DFT results

formula	space group	system	method	result
VRe4N3	P-6m2	-	r2SCAN	net spin moment 0.00 μB/atom
monoclinic ZrY5N4F4	P2/m, No. 10	-	r2SCAN+D4, from the optical spectrum	intraband plasma energy ħω_p 3.89 eV
NdNi2Si2	I4/mmm	(001) surface, no spin	PBEsol	specific surface energy 1.78 J/m^2
cubic LiSiB	F-43m, No. 216	-	r2SCAN	heat of formation -0.18 eV per atom